Calculated properties

LAK on r²SCAN geometries gives a Ga atom (bonded to 4 O; 3.01 Å from the defect) at an O vacancy holding two H (charge 0; as two H on metals; the missing O was bonded to 3 Ga; nearest metals Ga at 1.7 Å, Ga at 1.9 Å, Ga at 2.1 Å, Zn at 2.9 Å and Ga at 3.0 Å) in amorphous oxide of Ga and Zn in the atomic ratio 5:1 (remark: such values missed their lab check; a learned potential made the glass) a ⁷¹Ga quadrupolar coupling constant C_Q of 17.1 MHz. LAK on r²SCAN geometries predicts that a Ga atom (bonded to 4 O and 1 H; to 5 O without the defect; 1.81 Å from the defect) at an O vacancy holding one H (charge +1; as H on metal; the missing O was bonded to 3 Ga; nearest metals Ga at 1.7 Å, Ga at 1.9 Å, Ga at 2.3 Å, Ga at 3.0 Å and Ga at 3.7 Å) in a-Ga$_{2}$O$_{3}$ (remark: such values missed their lab check; a learned potential made the glass) has a ⁷¹Ga quadrupolar coupling constant C_Q of -15.2 MHz. r2SCAN meta-GGA gives a Ga atom (bonded to 4 O; 2.98 Å from the defect) at interstitial H (charge +1; as a hydroxyl; nearest metals Ga at 2.3 Å, Zn at 2.6 Å, Zn at 2.6 Å, Ga at 3.0 Å and Zn at 3.3 Å) in amorphous oxide of Ga and Zn in the atomic ratio 2:1 (remark: such values missed their lab check; a learned potential made the glass) a ⁷¹Ga quadrupolar coupling constant C_Q of 13.4 MHz and an asymmetry parameter η of the electric field gradient tensor of 0.47. r2SCAN meta-GGA predicts that a Ga atom (bonded to 4 O; 3.28 Å from the defect) at interstitial H (charge -1; as H on metal; nearest metals Zn at 1.6 Å, Zn at 1.8 Å, Ga at 2.9 Å, Zn at 3.2 Å and Zn at 3.3 Å) in amorphous oxide of Ga and Zn in the atomic ratio 1:1 (remark: such values missed their lab check; a learned potential made the glass; usually not the lowest form at this charge; the sign means little, as η is near 1) has a ⁷¹Ga quadrupolar coupling constant C_Q of 14.0 MHz and an asymmetry parameter η of the electric field gradient tensor of 0.98. r2SCAN meta-GGA predicts that a Ga atom (bonded to 4 O; 3.46 Å from the defect) at an O vacancy (charge +2; the missing O was bonded to 1 Ga and 3 Zn; nearest metals Ga at 2.0 Å, Zn at 2.1 Å, Zn at 2.7 Å, Zn at 2.8 Å and Ga at 3.4 Å) in amorphous In-Ga-Zn oxide (In:Ga:Zn = 1:3:6) (remark: such values missed their lab check; a learned potential made the glass) has a ⁷¹Ga quadrupolar coupling constant C_Q of 18.6 MHz and an asymmetry parameter η of the electric field gradient tensor of 0.13. LAK on r²SCAN geometries gives a Ga atom (neighbours O at 1.81, 1.82, 1.82 and 2.01 Å; nearest metal In at 2.85 Å; 2.9 Å from the defect) at an O vacancy (charge +2; the missing O was bonded to 1 In, 2 Ga and 1 Zn; nearest metals Zn at 2.4 Å, Ga at 2.5 Å, In at 2.8 Å, Ga at 2.9 Å and Ga at 3.5 Å) in non-crystalline In–Ga–Zn oxide with [In]:[Ga]:[Zn] = 3:2:1 (remark: such values missed their lab check; a learned potential made the glass) a ⁷¹Ga quadrupolar coupling constant C_Q of 30.9 MHz and an asymmetry parameter η of the electric field gradient tensor of 0.25. HSE06 on r²SCAN geometries predicts that a Ga atom (bonded to 4 O; 3.83 Å from the defect) at an O vacancy with one H 2.9 Å away (charge -1; as H on metal; the missing O was bonded to 3 In; the metals nearest to the vacant site are In at 1.9 Å, In at 1.9 Å, In at 2.0 Å, Zn at 2.9 Å and Ga at 3.5 Å) in amorphous InGaZnO$_{4}$ quenched at 3 K/ps (remark: such values missed their lab check; a learned potential made the glass; metals trap two of the electrons, and in HSE06 such forms are almost never as stable as charge +1; includes a lasting rearrangement of the glass) has a ⁷¹Ga quadrupolar coupling constant C_Q of -18.5 MHz. LAK on r²SCAN geometries gives a Ga atom (bonded to 4 O; 3.50 Å from the defect) at interstitial H (charge -1; as a hydroxyl; nearest metals In at 2.3 Å, Ga at 2.5 Å, Ga at 2.6 Å, Ga at 2.7 Å and Zn at 3.0 Å) in non-crystalline In–Ga–Zn oxide with [In]:[Ga]:[Zn] = 2:3:1 (remark: such values missed their lab check; a learned potential made the glass; metals trap two of the electrons, and in HSE06 such forms are almost never as stable as charge +1; includes a lasting rearrangement of the glass; the sign means little, as η is near 1) a ⁷¹Ga quadrupolar coupling constant C_Q of -19.6 MHz. r2SCAN meta-GGA predicts that a Ga atom (bonded to 4 O at 1.83 to 1.85 Å) in amorphous oxide of In and Ga in the atomic ratio 2:1 (melt-quench model no. 4, without defects) (remark: such values missed their lab check; a learned potential made the glass) has a ⁷¹Ga quadrupolar coupling constant C_Q of 13.9 MHz and an asymmetry parameter η of the electric field gradient tensor of 0.60. HSE06 on r²SCAN geometries predicts that a Ga atom (bonded to 4 O; 2.91 Å from the defect) at interstitial H (charge -1; as a hydroxyl; nearest metals Ga at 2.4 Å, In at 2.6 Å, Ga at 2.6 Å, Ga at 2.9 Å and In at 3.2 Å) in amorphous oxide of In and Ga in the atomic ratio 1:5 (remark: such values missed their lab check; a learned potential made the glass; metals trap two of the electrons, and in HSE06 such forms are almost never as stable as charge +1; includes a lasting rearrangement of the glass) has a ⁷¹Ga quadrupolar coupling constant C_Q of 12.5 MHz. HSE06 on r²SCAN geometries predicts that a Ga atom (with a share of the trapped electrons; neighbours O at 1.87, 1.91 and 1.98 Å; nearest metal Zn at 2.37 Å; 2.91 Å from the defect) at interstitial H (charge -1; as a hydroxyl; nearest metals Zn at 2.3 Å, Zn at 2.4 Å, Zn at 2.4 Å, Zn at 2.7 Å and Ga at 2.9 Å) in amorphous oxide of Ga and Zn in the atomic ratio 1:2 (remark: such values missed their lab check; a learned potential made the glass; it may ionize in a larger cell; metals trap two of the electrons, and in HSE06 such forms are almost never as stable as charge +1; includes a lasting rearrangement of the glass) has a ⁷¹Ga quadrupolar coupling constant C_Q of 17.0 MHz and an asymmetry parameter η of the electric field gradient tensor of 0.78. HSE06 on r²SCAN geometries gives a Ga atom (bonded to 5 O at 1.83 to 1.99 Å) in amorphous oxide of In and Ga in the atomic ratio 1:2 (melt-quench model no. 6, without defects) (remark: such values missed their lab check; a learned potential made the glass; the sign means little, as η is near 1) a ⁷¹Ga quadrupolar coupling constant C_Q of 14.9 MHz. LAK on r²SCAN geometries predicts that a Ga atom (bonded to 4 O; 3.59 Å from the defect) at an O vacancy holding two H (charge +2; as one H on metal and a hydroxyl; the missing O was bonded to 1 In, 1 Ga and 1 Zn; nearest metals Ga at 2.1 Å, Zn at 2.2 Å, In at 2.7 Å, Ga at 2.8 Å and Zn at 3.1 Å) in non-crystalline In–Ga–Zn oxide with [In]:[Ga]:[Zn] = 1:4:1 (remark: such values missed their lab check; a learned potential made the glass) has a ⁷¹Ga quadrupolar coupling constant C_Q of 15.2 MHz. r2SCAN meta-GGA gives a Ga atom (with a share of the trapped electrons; neighbours O at 1.86, 1.88 and 1.96 Å; nearest metal Zn at 2.46 Å; 1.83 Å from the defect) at an O vacancy holding one H (charge -1; as H on metal; the missing O was bonded to 1 Ga and 2 Zn; nearest metals Zn at 1.4 Å, Ga at 1.8 Å, Zn at 2.0 Å, Zn at 3.4 Å and In at 3.6 Å) in amorphous In-Ga-Zn oxide (In:Ga:Zn = 1:1:4) (remark: such values missed their lab check; a learned potential made the glass; it may ionize in a larger cell; metals trap two of the electrons, and in HSE06 such forms are almost never as stable as charge +1) a ⁷¹Ga quadrupolar coupling constant C_Q of -25.1 MHz and an asymmetry parameter η of the electric field gradient tensor of 0.67. r2SCAN meta-GGA gives a Ga atom (bonded to 4 O; 3.00 Å from the defect) at interstitial H (charge -1; as H on metal; nearest metals Zn at 1.6 Å, In at 1.9 Å, Ga at 2.5 Å, Ga at 3.0 Å and Ga at 3.4 Å) in non-crystalline In–Ga–Zn oxide with [In]:[Ga]:[Zn] = 1:1:2 (remark: such values missed their lab check; a learned potential made the glass; usually not the lowest form at this charge; includes a lasting rearrangement of the glass) a ⁷¹Ga quadrupolar coupling constant C_Q of 13.9 MHz and an asymmetry parameter η of the electric field gradient tensor of 0.70. LAK on r²SCAN geometries predicts that a Ga atom (bonded to 5 O; to 4 O without the defect; 3.84 Å from the defect) at an O vacancy (charge +2; the missing O was bonded to 1 In, 2 Ga and 1 Zn; nearest metals In at 2.2 Å, Ga at 2.3 Å, Ga at 2.3 Å, Zn at 2.4 Å and Ga at 3.2 Å) in non-crystalline In–Ga–Zn oxide with [In]:[Ga]:[Zn] = 1:2:1 (remark: such values missed their lab check; a learned potential made the glass; includes a lasting rearrangement of the glass) has a ⁷¹Ga quadrupolar coupling constant C_Q of -7.3 MHz.